We ran r2SCAN on Li<sub>7</sub>MgGa<sub>3</sub>Al<sub>4</sub>O<sub>15</sub> (space group C2/m, No. 12) and found that its net moment is 0.0 μB per atom.

When calcite-type InBO3 (space group R-3c) is calculated with r2SCAN+rVV10, the electrons' distance to the next band at their edge is 3.54 eV, the holes' least distance to the next band, among the states near their edge is 0.20 eV, the hole mass in the lightest direction is 1.36 mₑ, the hole mass in the heaviest direction is 3.93 mₑ, the distance from the holes' edge to the other spin's is 0.00 eV and the holes' distance to the next band at their edge is 0.56 eV.